Calculated properties

PBEsol + Boltzmann transport with a constant mean free path gives La5B2N6 (space group C2/m) (r2SCAN structure, axes b < c < a) (remark: the same calculation in r2SCAN missed its lab check; so anisotropic that a polycrystal's value can lie far from the mean) an ordinary R_H at 295 K (low-field limit, directional average, negative if electron-like) of -17.7 ×10⁻¹⁰ m³/C.

r2SCAN with spin–orbit coupling + Boltzmann transport with a constant mean free path gives delta-TaN (space group Fm-3m) (r2SCAN structure) (remark: the same calculation in r2SCAN missed its lab check; the lattice has imaginary phonons at 295 K in one or more functionals) an ordinary Hall effect (OHE) coefficient at 295 K (weak field, negative for electrons) of -0.399 ×10⁻¹⁰ m³/C.

HSE06 + Boltzmann transport with a constant relaxation time gives C14 Os2Sc (at the r2SCAN equilibrium geometry) (remark: the same calculation in r2SCAN missed its lab check on Hall coefficients for a constant mean free path; a component's sign depends on the scattering that is assumed; so anisotropic that a polycrystal's value can lie far from the mean) a 295 K ordinary Hall coeff. (low field, B along a, − for electrons, + for holes) of 0.325 ×10⁻¹⁰ m³/C, an ordinary part of the weak-field Hall coefficient at 295 K for H//c (R_H < 0 if electron-like) of 1.06 ×10⁻¹⁰ m³/C and an ordinary R_H at 295 K (low-field limit, directional average, negative if electron-like) of 0.569 ×10⁻¹⁰ m³/C.

LAK + Boltzmann transport with a constant relaxation time gives La3Pd4Zn4 (space group Immm) (r2SCAN structure, axes a < b < c) (remark: the same calculation in r2SCAN missed its lab check on Hall coefficients for a constant mean free path) a 295 K ordinary Hall coeff. (low field, B along a, − for electrons, + for holes) of -3.67 ×10⁻¹⁰ m³/C, a 295 K ordinary Hall coeff. (low field, B along b, − for electrons, + for holes) of 0.168 ×10⁻¹⁰ m³/C, an ordinary part of the weak-field Hall coefficient at 295 K for H//c (R_H < 0 if electron-like) of -0.950 ×10⁻¹⁰ m³/C and an ordinary R_H at 295 K (low-field limit, directional average, negative if electron-like) of -1.48 ×10⁻¹⁰ m³/C.

r2SCAN + Boltzmann transport with a constant mean free path predicts that Lu3Cu4Ge4 (space group Immm) (r2SCAN structure, axes a < b < c) (remark: this method missed its lab check; a component's sign depends on the scattering that is assumed; so anisotropic that a polycrystal's value can lie far from the mean) has a 295 K ordinary Hall coeff. (low field, B along a, − for electrons, + for holes) of 4.92 ×10⁻¹⁰ m³/C, a 295 K ordinary Hall coeff. (low field, B along b, − for electrons, + for holes) of 4.71 ×10⁻¹⁰ m³/C, an ordinary part of the weak-field Hall coefficient at 295 K for H//c (R_H < 0 if electron-like) of 10.7 ×10⁻¹⁰ m³/C and an ordinary R_H at 295 K (low-field limit, directional average, negative if electron-like) of 6.76 ×10⁻¹⁰ m³/C.

r2SCAN with spin–orbit coupling + Boltzmann transport with a constant relaxation time gives Ga8Cu3Lu3 (space group No. 71) (r2SCAN-optimized geometry with lattice parameters a < b < c) (remark: the same calculation in r2SCAN missed its lab check on Hall coefficients for a constant mean free path; the mean Hall coefficient's sign depends on the scattering that is assumed) a 295 K ordinary Hall coeff. (low field, B along a, − for electrons, + for holes) of 0.016 ×10⁻¹⁰ m³/C, a 295 K ordinary Hall coeff. (low field, B along b, − for electrons, + for holes) of -2.07 ×10⁻¹⁰ m³/C, an ordinary part of the weak-field Hall coefficient at 295 K for H//c (R_H < 0 if electron-like) of 8.78 ×10⁻¹⁰ m³/C and an ordinary R_H at 295 K (low-field limit, directional average, negative if electron-like) of 2.24 ×10⁻¹⁰ m³/C.

LAK + Boltzmann transport with a constant relaxation time gives SrNiGe (space group Pnma) (r2SCAN structure, axes b < a < c) (remark: the same calculation in r2SCAN missed its lab check on Hall coefficients for a constant mean free path; so anisotropic that a polycrystal's value can lie far from the mean) a 295 K ordinary Hall coeff. (low field, B along a, − for electrons, + for holes) of -0.632 ×10⁻¹⁰ m³/C, a 295 K ordinary Hall coeff. (low field, B along b, − for electrons, + for holes) of -1.25 ×10⁻¹⁰ m³/C, an ordinary part of the weak-field Hall coefficient at 295 K for H//c (R_H < 0 if electron-like) of -3.48 ×10⁻¹⁰ m³/C and an ordinary R_H at 295 K (low-field limit, directional average, negative if electron-like) of -1.78 ×10⁻¹⁰ m³/C.

LAK + Boltzmann transport with a constant relaxation time predicts that cobalt diarsenide (space group No. 58) (r2SCAN-relaxed structure, c < a < b) (remark: the same calculation in r2SCAN missed its lab check on Hall coefficients for a constant mean free path; a component's sign depends on the scattering that is assumed; so anisotropic that a polycrystal's value can lie far from the mean) has a 295 K ordinary Hall coeff. (low field, B along a, − for electrons, + for holes) of -1.74 ×10⁻¹⁰ m³/C, a 295 K ordinary Hall coeff. (low field, B along b, − for electrons, + for holes) of -1.76 ×10⁻¹⁰ m³/C, an ordinary part of the weak-field Hall coefficient at 295 K for H//c (R_H < 0 if electron-like) of -5.18 ×10⁻¹⁰ m³/C and an ordinary R_H at 295 K (low-field limit, directional average, negative if electron-like) of -2.90 ×10⁻¹⁰ m³/C.

HSE06 + Boltzmann transport with a constant mean free path predicts that L12 Pd3Ti (space group No. 221) (at the r2SCAN equilibrium geometry) (remark: the same calculation in r2SCAN missed its lab check; the mean Hall coefficient's sign depends on the scattering that is assumed) has an ordinary Hall effect (OHE) coefficient at 295 K (weak field, negative for electrons) of -12.1 ×10⁻¹⁰ m³/C.

r2SCAN + Boltzmann transport with a constant mean free path predicts that stage-1 rubidium graphite (r2SCAN-optimized geometry with lattice parameters a < b < c) (remark: this method missed its lab check; so anisotropic that a polycrystal's value can lie far from the mean) has a 295 K ordinary Hall coeff. (low field, B along a, − for electrons, + for holes) of -12.9 ×10⁻¹⁰ m³/C, a 295 K ordinary Hall coeff. (low field, B along b, − for electrons, + for holes) of 0.484 ×10⁻¹⁰ m³/C, an ordinary part of the weak-field Hall coefficient at 295 K for H//c (R_H < 0 if electron-like) of 1.02 ×10⁻¹⁰ m³/C and an ordinary R_H at 295 K (low-field limit, directional average, negative if electron-like) of -3.79 ×10⁻¹⁰ m³/C.

r2SCAN with spin–orbit coupling + Boltzmann transport with a constant mean free path gives Sn2ZnY (space group No. 129) (at the r2SCAN equilibrium geometry) (remark: the same calculation in r2SCAN missed its lab check) a 295 K ordinary Hall coeff. (low field, B along a, − for electrons, + for holes) of 3.64 ×10⁻¹⁰ m³/C, an ordinary part of the weak-field Hall coefficient at 295 K for H//c (R_H < 0 if electron-like) of 1.98 ×10⁻¹⁰ m³/C and an ordinary R_H at 295 K (low-field limit, directional average, negative if electron-like) of 3.08 ×10⁻¹⁰ m³/C.

r2SCAN + Boltzmann transport with a constant mean free path gives Cu5Zr (space group No. 216) (at the r2SCAN equilibrium geometry) (remark: this method missed its lab check; the mean Hall coefficient's sign depends on the scattering that is assumed) an ordinary Hall effect (OHE) coefficient at 295 K (weak field, negative for electrons) of 0.503 ×10⁻¹⁰ m³/C.

PBEsol + Boltzmann transport with a constant mean free path predicts that Sn2Y (space group No. 63) (r2SCAN-relaxed structure, c < a < b) (remark: the same calculation in r2SCAN missed its lab check; the mean Hall coefficient's sign depends on the scattering that is assumed) has a 295 K ordinary Hall coeff. (low field, B along a, − for electrons, + for holes) of 0.646 ×10⁻¹⁰ m³/C, a 295 K ordinary Hall coeff. (low field, B along b, − for electrons, + for holes) of 0.092 ×10⁻¹⁰ m³/C, an ordinary part of the weak-field Hall coefficient at 295 K for H//c (R_H < 0 if electron-like) of 0.964 ×10⁻¹⁰ m³/C and an ordinary R_H at 295 K (low-field limit, directional average, negative if electron-like) of 0.567 ×10⁻¹⁰ m³/C.

RPBE + Boltzmann transport with electron-phonon scattering gives Tl3Ca (space group No. 221) (remark: the same calculation in r2SCAN missed its lab check on Hall coefficients for a constant mean free path) an ordinary Hall effect (OHE) coefficient at 295 K (weak field, negative for electrons) of -1.08 ×10⁻¹⁰ m³/C and a phonon-limited Hall mobility μ_H at 295 K of 4.9 cm2/V·s.

PBEsol + Boltzmann transport with a constant mean free path gives NiHf4P (space group No. 124) (at the r2SCAN equilibrium geometry) (remark: the same calculation in r2SCAN missed its lab check; a component's sign depends on the scattering that is assumed) a 295 K ordinary Hall coeff. (low field, B along a, − for electrons, + for holes) of 2.12 ×10⁻¹⁰ m³/C, an ordinary part of the weak-field Hall coefficient at 295 K for H//c (R_H < 0 if electron-like) of -0.408 ×10⁻¹⁰ m³/C and an ordinary R_H at 295 K (low-field limit, directional average, negative if electron-like) of 1.27 ×10⁻¹⁰ m³/C.

r2SCAN + Boltzmann transport with electron-phonon scattering gives B2 AlPd (remark: this method missed its lab check on Hall coefficients for a constant mean free path) an ordinary Hall effect (OHE) coefficient at 295 K (weak field, negative for electrons) of 0.241 ×10⁻¹⁰ m³/C and a phonon-limited Hall mobility μ_H at 295 K of 3.3 cm2/V·s.

PBEsol + Boltzmann transport with a constant mean free path predicts that Td-niobium iridium tetratelluride (r2SCAN-optimized geometry with lattice parameters a < b < c) (remark: the same calculation in r2SCAN missed its lab check; without dispersion, so weakly bound layers or chains may lie too far apart; so anisotropic that a polycrystal's value can lie far from the mean) has a 295 K ordinary Hall coeff. (low field, B along a, − for electrons, + for holes) of 55.5 ×10⁻¹⁰ m³/C, a 295 K ordinary Hall coeff. (low field, B along b, − for electrons, + for holes) of 75.3 ×10⁻¹⁰ m³/C, an ordinary part of the weak-field Hall coefficient at 295 K for H//c (R_H < 0 if electron-like) of -145 ×10⁻¹⁰ m³/C and an ordinary R_H at 295 K (low-field limit, directional average, negative if electron-like) of -4.71 ×10⁻¹⁰ m³/C.

HSE06 + Boltzmann transport with a constant relaxation time predicts that CuBa (space group No. 194) (at the r2SCAN equilibrium geometry) (remark: the same calculation in r2SCAN missed its lab check on Hall coefficients for a constant mean free path; without dispersion, so weakly bound layers or chains may lie too far apart; a component's sign depends on the scattering that is assumed) has a 295 K ordinary Hall coeff. (low field, B along a, − for electrons, + for holes) of -1.32 ×10⁻¹⁰ m³/C, an ordinary part of the weak-field Hall coefficient at 295 K for H//c (R_H < 0 if electron-like) of -1.68 ×10⁻¹⁰ m³/C and an ordinary R_H at 295 K (low-field limit, directional average, negative if electron-like) of -1.44 ×10⁻¹⁰ m³/C.

LAK + Boltzmann transport with a constant mean free path predicts that Bi5HfLa3 (space group No. 193) (at the r2SCAN equilibrium geometry) (remark: the same calculation in r2SCAN missed its lab check; without dispersion, so weakly bound layers or chains may lie too far apart; so anisotropic that a polycrystal's value can lie far from the mean) has a 295 K ordinary Hall coeff. (low field, B along a, − for electrons, + for holes) of 13.4 ×10⁻¹⁰ m³/C, an ordinary part of the weak-field Hall coefficient at 295 K for H//c (R_H < 0 if electron-like) of -21.7 ×10⁻¹⁰ m³/C and an ordinary R_H at 295 K (low-field limit, directional average, negative if electron-like) of 1.72 ×10⁻¹⁰ m³/C.

r2SCAN + Boltzmann transport with a constant relaxation time gives Pd2YSi (space group No. 62) (r2SCAN-optimized geometry, lattice parameters a > b > c) (remark: this method missed its lab check on Hall coefficients for a constant mean free path; so anisotropic that a polycrystal's value can lie far from the mean) a 295 K ordinary Hall coeff. (low field, B along a, − for electrons, + for holes) of -11.1 ×10⁻¹⁰ m³/C, a 295 K ordinary Hall coeff. (low field, B along b, − for electrons, + for holes) of 2.53 ×10⁻¹⁰ m³/C, an ordinary part of the weak-field Hall coefficient at 295 K for H//c (R_H < 0 if electron-like) of -6.27 ×10⁻¹⁰ m³/C and an ordinary R_H at 295 K (low-field limit, directional average, negative if electron-like) of -4.95 ×10⁻¹⁰ m³/C.

PBEsol + Boltzmann transport with a constant mean free path predicts that Cu3Au-type InZr3 (at the r2SCAN equilibrium geometry) (remark: the same calculation in r2SCAN missed its lab check) has an ordinary Hall effect (OHE) coefficient at 295 K (weak field, negative for electrons) of 2.90 ×10⁻¹⁰ m³/C.

LAK + Boltzmann transport with a constant relaxation time predicts that Cu2YGe2 (space group No. 139) (at the r2SCAN equilibrium geometry) (remark: the same calculation in r2SCAN missed its lab check on Hall coefficients for a constant mean free path) has a 295 K ordinary Hall coeff. (low field, B along a, − for electrons, + for holes) of 1.05 ×10⁻¹⁰ m³/C, an ordinary part of the weak-field Hall coefficient at 295 K for H//c (R_H < 0 if electron-like) of -0.059 ×10⁻¹⁰ m³/C and an ordinary R_H at 295 K (low-field limit, directional average, negative if electron-like) of 0.682 ×10⁻¹⁰ m³/C.

r2SCAN + Boltzmann transport with a constant relaxation time gives Ga2Ir (space group No. 63) (r2SCAN-relaxed structure, a < c < b) (remark: this method missed its lab check on Hall coefficients for a constant mean free path; the mean Hall coefficient's sign depends on the scattering that is assumed; so anisotropic that a polycrystal's value can lie far from the mean) a 295 K ordinary Hall coeff. (low field, B along a, − for electrons, + for holes) of -6.65 ×10⁻¹⁰ m³/C, a 295 K ordinary Hall coeff. (low field, B along b, − for electrons, + for holes) of 3.06 ×10⁻¹⁰ m³/C, an ordinary part of the weak-field Hall coefficient at 295 K for H//c (R_H < 0 if electron-like) of 2.77 ×10⁻¹⁰ m³/C and an ordinary R_H at 295 K (low-field limit, directional average, negative if electron-like) of -0.274 ×10⁻¹⁰ m³/C.

LAK + Boltzmann transport with a constant relaxation time predicts that Li2PtGa (space group F-43m) (r2SCAN structure) (remark: the same calculation in r2SCAN missed its lab check on Hall coefficients for a constant mean free path; the mean Hall coefficient's sign depends on the scattering that is assumed) has an ordinary Hall effect (OHE) coefficient at 295 K (weak field, negative for electrons) of 0.625 ×10⁻¹⁰ m³/C.